PBE run on Pb4S2SeTe (C2/m) (remark: doubtful: it includes the strain energy of another functional's geometry) finished: ΔEf = -0.51 eV atom⁻¹
HSE06 run on YScO3 (R32), N substituting for O (site 1 of 2), 1 in 18 finished: calculated maximum bandgap in the neighbourhood of the Fermi energy = 2.581 eV, calculated energy gap between occupied and unoccupied states = 2.486 eV, total spin moment per cell = 1 μ_B, maximum atom-resolved spin moment = 0.552 μ_B [expt.: YScO3 (phase not stated): band gap = 5.8 eV (film, co-sputtered on Ge)]